First-principles data

a-InGaZnO4, H atom (of a hydroxyl; nearest O at 0.978 and 1.81 Å; its O has Zn at 2.00 Å (which has 4 O), Zn at 2.03 Å (4 O), Zn at 2.04 Å (4 O)) at interstitial H (charge +1; as a hydroxyl; nearest metals Zn at 2.3 Å, Zn at 2.6 Å, Zn at 2.6 Å, Zn at 2.7 Å and Ga at 2.8 Å); HSE06 on r²SCAN geometries (remark: such values missed their lab check, which had only other elements; a learned potential made the glass); nuclear quadrupole coupling constant C_Q of ²H: 0.253 MHz; quadrupolar asymmetry: 0.04
wurtzite AlN alloyed with Zn and Hf at 8.33% and 8.33% of the cation sites, respectively, (0001) film, +3% biaxial strain, one Al40Zn4Hf4N48 SQS, single-domain; DFT-r2SCAN (remark: the same calculation in r2SCAN+rVV10 missed its lab check); piezoelectric charge constant d33,f of a clamped film, perpendicular to the film plane: 10.12 pm/V
short-circuited Au(111)/Pca2_1-HfO2(001)/Au(111) heterostructure, film: 8 cation layers, single domain, electrodes: FCC Au strained to film, interfaces: abrupt, polarization reference: cubic fluorite; LDA on r²SCAN+rVV10 geometries (remark: the same calculation in HSE06 missed its lab check; an electrode reconstructed); n-type SBH (polarization away from the interface): 2.75 eV; electron Schottky barrier height with polarization pointing toward the interface: 2.72 eV; hole injection barrier at the electrode from which the polarization points away: 1.60 eV; hole Schottky barrier height with polarization pointing toward the interface: 1.63 eV
dangling bond on an As atom bonded to one Al, one Ga and one In, near the interface of Al2O3 with As-terminated In0.5Ga0.5As(001), 1.0 Å into the In0.5Ga0.5As from interface 2, the lower As-terminated (001) face of In0.5Ga0.5As against Al2O3, total charge 0, reaction: As-H + H2O → As-OH + H2; HISS (remark: one path at one site in one model; an end point may not be fully relaxed; more than one step, with one saddle converged; the path dips below its start; not checked against measurements); forward reaction barrier: 1.28 eV
gas-phase reaction [ZnMe(NMe2)]2 → 2 ZnMe(NMe2); a collision-limit estimate on PBE0-D3(BJ) (remark: not checked against measurements); log₁₀ of the upper-bound high-pressure-limit rate coefficient in s⁻¹ at 200 °C: 5.1; log₁₀ of the upper-bound high-pressure-limit rate coefficient in s⁻¹ at 300 °C: 7.4; log₁₀ of the upper-bound high-pressure-limit rate coefficient in s⁻¹ at 400 °C: 9.1
Ru(0001), with a quarter layer of O in hcp hollows (2×2), Mo atom (bonded to 4 N, and to O and Ru of the surface) of intact adsorbed Mo(NMe2)4, coverage 0.99 per nm²; r²SCAN ΔSCF on r²SCAN+rVV10 geometries (remark: not checked against measurements; partly dissociated, with a bond stretched by over 18%; less sure for a transition metal in a compound); core-level Mo 3d5/2 binding-energy shift (relative to Mo bonded to 4 N in gaseous Mo(NMe2)4, after adding the adsorbate-free surface's work function): 0.72 eV; initial-state part of the Mo 3d5/2 shift (relative to Mo bonded to 4 N in gaseous Mo(NMe2)4, after adding the adsorbate-free surface's work function): 3.94 eV; final-state (screening) part of the Mo 3d5/2 shift (relative to Mo bonded to 4 N in gaseous Mo(NMe2)4, after adding the adsorbate-free surface's work function): -3.22 eV
Ge–H bond cleavage in the germanium cluster model GeH(GeH3)2-H by OH⁻ in aqueous solution, with 6 extra water molecules treated explicitly, 1 mol L⁻¹ etchant, direct pathway involving no adduct; ωB97M-V/C-PCM//B3LYP-D4 (remark: this method missed its lab check; no saddle was found, so a constrained structure stands in for it); free energy ΔG at 25 °C of the first activated complex, in which Ge-O forms as Ge-H breaks, taking the separated reactants as zero: 126.4 kJ/mol
amorphous In-Ga-Zn oxide (In:Ga:Zn = 4:1:1), In atom (bonded to 5 O; 3.67 Å from the defect) at an O vacancy holding two H (charge +2; as one H on metal and a hydroxyl; the missing O was bonded to 4 In; nearest metals In at 2.1 Å, In at 2.2 Å, In at 2.3 Å, In at 2.7 Å and In at 3.6 Å); HSE06 on r²SCAN geometries (remark: such values missed their lab check, which had only other elements; a learned potential made the glass; includes a lasting rearrangement of the glass); ¹¹⁵In C_Q: -196 MHz
clean NiAl(110) surface after uptake of 17.3 F atoms/nm², removal of one surface atom as NiF2(g), simulation cell with a 0.92 nm² cross-section parallel to the surface; r²SCAN+rVV10 (remark: not checked against measurements; a rebuilt layer, which a real surface needn't reach; an upper bound); ΔE_removal at the most favorable site found, with any ligands drawn from the surface: 6.11 eV
the gas-phase dissociative ionization e⁻ + Ga(O)H → GaO⁺ + H + 2 e⁻; r²SCAN-D4//ωB97X-D3(BJ) (remark: not checked against measurements); minimum energy thermochemically required for the reaction at 0 K: 12.90 eV
interstitial H near the interface of Si3N4 on the polar faces of Al0.25Ga0.75N, 5.0 Å into the amorphous Si3N4 from interface 1, the metal face, (0001), of Al0.25Ga0.75N against Si3N4, bonded to 1 N at charge +1, bonded to 1 Si at charge -1; DFT-r2SCAN (remark: one site in one model; its depth differs with its charge; the same calculation in HSE06 missed its lab check); +1/-1 CTL relative to the Al0.25Ga0.75N VBM: 2.60 eV
clean Mo(110) surface, reaction [C5H7O2]* + Mo(NMe2)4 → NMe2* + [C5H7O2]Mo(NMe2)3* (Mo(NMe2)4 = tetrakis(dimethylamido)molybdenum) at a full inhibitor layer of acetylacetone (enol) (bound by Hacac → C5H7O2* + ½ H2; 3.3 per nm²), less one molecule per cell,, cell footprint 1.54 nm², gas pressure set to 10 Pa; transition-state theory on optB88-vdW//r²SCAN+rVV10 (remark: not checked against measurements; an unconfirmed saddle; the reference layer relaxed to a lower form; with estimated vibrations); log10 of the first-order rate constant for reaction of the adsorbed species, in s⁻¹, at 250 °C: -24.7
Si-terminated ZrSi2(021) with one Zr atom 4.6 Å below the surface replaced by F, axes c < a < b, F relaxes off the site; BEEF-vdW on rescaled rev-vdW-DF2 geometries (remark: the same calculation in rev-vdW-DF2 missed its lab check on pure metals); F_Zr defect formation energy with chemical potentials fixed by gas-phase HF minus ½ H2 for F and the elemental solid for Zr: 4.69 eV
atomic O adsorbed on amorphous SiO2 with 4.1 Si-CH3 per nm², adsorbate surface density 0.69 × 10¹⁸ m⁻²; RPBE-D3//r²SCAN+rVV10 (remark: not checked against measurements; one small patch, and a learned potential made the glass; at best metastable, as a reacted form is lower in r2SCAN+rVV10; a bond of the surface opens); Ead (negative values indicate attraction to the surface): -1.70 eV; Ead referenced to 0.5 O2: 1.19 eV
pyridine adsorbed on Ge(100)-(2×1), with one H on each dimer atom, coverage 0.78 × 10¹⁴ cm⁻², molecular state; HSE06-D3//r²SCAN+rVV10 (remark: not checked against measurements); Ead (negative values indicate attraction to the surface): -0.35 eV
gas-phase electron-impact dissociative ionization SiHClBr2 + e⁻ → Br⁺ + SiHClBr + 2e⁻; ωB97M-V//ωB97X-D3(BJ) (remark: not checked against measurements); minimum energy thermochemically required for the reaction at 0 K: 15.62 eV